Simulation summary

compound  symmetry  system  functional  remark  electron affinity [eV]
BaBF5  Pmn21  (100) surface, 7.4 Å film  PBEsol+D3  -  0.93
GaAl2N3 (010) surface  Cc, no. 9  14.1-Å-thick slab  r2SCAN meta-GGA  -  3.00
Ca2Ti3O8 (110) surface  C2/m, no. 12  15.7-Å-thick slab  HSE06 hybrid DFT  -  2.58
Rb2PdH4 (100) surface  P4_2/mnm, no. 136  8.7-Å-thick slab  r2SCAN+D3(BJ)  -  1.35
Ca3N2  R-3c  (10-10) surface, 7.1 Å film  r2SCAN meta-GGA  -  1.90
YHOSe (100) surface  P2_1/m, no. 11  15.4-Å-thick slab  HISS  -  2.48
Hg3S2Se (010) surface  Cmc2_1, no. 36  3.6-Å-thick slab  r2SCAN meta-GGA  -  4.42
CdHg4Se3Te2  Imm2  (100) surface, 8.9 Å film  DFT-LDA  -  4.69
IrSbTe (001) surface  P2_13, no. 198  12.8-Å-thick slab  SCAN  -  4.56
MgGa2GeO6 (110) surface  C2/c, no. 15  12.9-Å-thick slab  GAM  -  4.76
InBiTe2 (11-20) surface  R-3m, no. 166  4.5-Å-thick slab  DFT (PBEsol)  -  3.97
K2MgH4 (001) surface  I4/mmm, no. 139  13.4-Å-thick slab  r2SCAN meta-GGA  -  0.35
Sn4PtS8Se2  Cm, no. 8  2D sheet, number of layers: 1  r2SCAN+D3(BJ)  -  4.88
Ca2WO5 (001) surface  C2, no. 5  16.1-Å-thick slab  DFT (PBEsol)  -  2.03
Ac2SiBr2  P-3m1, no. 164  2D sheet, N = 3 layers  r2SCAN+D3(BJ)  -  4.07
ordered Hg0.4Zn0.6Se0.6Te0.4 (11-20) surface  R3m, no. 160  6.3-Å-thick slab  AM05  -  3.65
tetragonal potassium tetrahydridoborate (001) surface  -  6.5-Å-thick slab  r2SCAN meta-GGA  -  0.43
YTaN2O (110) surface  Pmc2_1, no. 26  9.4-Å-thick slab  HSEsol  -  3.05
VOF3  P21/c  sheet, 1 layer  r2SCAN+D3(BJ)  -  6.37
BiSb2GaTe6  P1, no. 1  2D sheet, number of layers: 1  HSE12s  doubtful: this k-mesh is coarse for a metal  4.50
RuZnO4 (001) surface  P2/c, no. 13  7.5-Å-thick slab  DFT (PBEsol)  -  6.19
CuHfNS (11-20) surface  R-3m, no. 166  5.4-Å-thick slab  DFT (PBEsol)  -  4.30
ordered Cd0.75Zn0.25S0.75Te0.25 (010) surface  Cm, no. 8  8.3-Å-thick slab  DFT (PBEsol)  -  4.02
Ac4CoCl5 (100) surface  Immm, no. 71  4.0-Å-thick slab  r2SCAN meta-GGA  -  2.47